Simulation summary

* TaCr2 (Fd-3m), r2SCAN structure: PBEsol average carrier speed at the Fermi level 3.21 ×10⁵ m/s
* gas-phase reaction Al(CH3CH2CH2CH2)(CH3)2 → Al(C2H4)(CH3)2 + C2H5: a collision-limit estimate on CCSD(T)//PBE0-D3(BJ) with Lindemann falloff (remark: not checked against measurements) log10 of the upper-bound rate coefficient in s⁻¹ (300 °C, 100 Pa N2 buffer gas) -8.4
* gas-phase reaction GaF3 + NH3 → GaF2(NH2) + HF: ωB97M(2)//PBE0-D3(BJ) (remark: not checked against measurements) 298 K reaction enthalpy 19.2 kJ/mol
* noncrystalline SiO2 surface with 4.1 OH per 100 Å², etch step (*O)Si(OH)3 + H2O(g) → *OH + Si(OH)4(g) (H2O breaking the last Si-O back bond, with a neighbouring group of the surface as the proton's relay; once the site has reacted with 2 H2O), initial d(Si-O) = 1.62, 1.63, 1.63, 1.63 Å at the reacting Si, 1.63 Å bond broken, cell area 1.45 nm²: transition-state theory on r2SCAN+rVV10 (remark: this method missed its lab check on barriers; one patch of a glass that a learned potential made; one site of one small amorphous model; the surface is metastable, as it has a lower form) log10 of the reaction rate per free site in s⁻¹ from the gas phase at 1 Torr and 250 °C -8.1, log10 of the reaction rate per free site in s⁻¹ from the gas phase at 1 Torr and 600 °C -4.7, log10(k/s⁻¹) for barrier crossing from the adsorbed state at 25 °C -15.4, log10(k/s⁻¹) for barrier crossing from the adsorbed state at 250 °C -4.1, log10(k/s⁻¹) for barrier crossing from the adsorbed state at 600 °C 1.8
* bare Ru(0001) surface, bis(ethylcyclopentadienyl)ruthenium adsorbed on a full inhibitor layer of thiophene (bound by thiophene → C4H4S*; 2.5 per nm²), slab cell with a surface area of 1.57 nm²: transition-state theory on optB88-vdW//r2SCAN+rVV10 (remark: not checked against measurements; with estimated vibrations) molecular desorption activation energy from the local Arrhenius slope at 250 °C 1.03 eV, log10(k_des/s⁻¹) for molecular desorption at 150 °C 6.0, log10(k_des/s⁻¹) for molecular desorption at 250 °C 8.4, log10(k_des/s⁻¹) for molecular desorption at 350 °C 9.9
* gaseous Ti(SiH3)4, name: tetrakis(silyl)titanium: r2SCAN-D4//ωB97X-D3(BJ) (remark: not checked against measurements) vertical ionization potential 8.47 eV, first adiabatic ionization energy (cation relaxes to a rearranged structure) 5.42 eV, vertical electron affinity EA_v 2.39 eV, adiabatic electron affinity 2.80 eV, vertical detachment energy of the anion 2.97 eV
* amorphous SiOCN with 11% H (modelled as Si40O40N18C10H14), one CO molecule, at one cell's bottleneck, in a ring of 7 Si, 2 N and 5 O atoms, centred 1.76 Å from the nearest atom of the undisturbed glass, closest contact C to O 2.35 Å, at the transition state: r2SCAN+rVV10 (remark: the glass is a bond-switching model; for the intact gas, which may also react with the glass) overall charge on the molecule by Bader partitioning -0.04 e, molecular bond length d 1.140 angstrom, largest shift in position of a host atom 1.40 angstrom, energy cost of deforming the glass 0.89 eV
* deposition of one formula unit of solid Ru2Si3 from the gaseous precursors 2 Ru(CO)5 + 6 SiH2I2 with 3 SiI4 + 10 CO + 6 H2 as gaseous by-products: rev-vdW-DF2 (remark: this method missed its lab check, putting depositions too far uphill) electronic contribution to the reaction energy 3.25 eV, thermodynamic driving force as ΔG of reaction at 200 °C, each gas at 1 bar -3.63 eV, thermodynamic driving force as ΔG of reaction at 300 °C, each gas at 1 bar -4.92 eV, thermodynamic driving force as ΔG of reaction at 400 °C, each gas at 1 bar -6.20 eV
* tetragonal polymorph of Hf0.5Zr0.5O2 (P42/nmc) with 12.5% of its cation sites taken by La and 6.25% by W, stress-free, Hf13Zr13La4W2O64 SQS supercell, one configuration: LDA (remark: not checked against measurements; the tetragonal cell is distorted, and is tetragonal only on average) shortest edge length of the pseudo-cubic unit cell 5.064 angstrom, median of the three pseudocubic lattice parameters 5.139 angstrom, long-axis lattice parameter of the pseudocubic cell 5.251 angstrom
* second transition state in the aqueous cleavage of the Si-N bond of Si(OH)3-NH2 (a cluster model of silicon nitride) by HF with H3O⁺, 3 further explicit waters, etchant at 1 mol/L, its parts already together, associative path; at this point: Si-N breaks and H transfer: ωB97M-V/SMD//B3LYP-D4 Wiberg bond index (WBI) for the Si-N bond to the departing group 0.09, IAO charge on the central Si atom 1.99 e, q_IAO(leaving N) -0.86 e
* AlN(0001) with 75% NH2 and 25% NH3 on the top-layer Al sites, Al atom (bonded to O and 2 C, and to N of the surface) of intact adsorbed AlMe2(OiPr), adsorption density 1.00 nm⁻²: HSE06 ΔSCF on r2SCAN+rVV10 geometries (remark: its lab check passed, but had no case like this; the slab has an unscreened polarization field; the slab's own field lowers the top's lines by roughly 0.55 eV against the substrate's; its calibration, in a metal, may not carry over) EB(Al 2p3/2) (adsorbate-free surface E_vac = 0, calibrated to one experimental line) 76.65 eV
* polar o-ZrO2 co-doped on the cation sublattice with Y (6.25%) and Ta (6.25%), zero stress, single Zr28Y2Ta2O64 SQS cell, homogeneous polarization switching with polar and spacer layers interchanged: PBEsol (remark: not checked against measurements; another path to the same state is lower) barrier height for polarization switching 96.1 meV per formula unit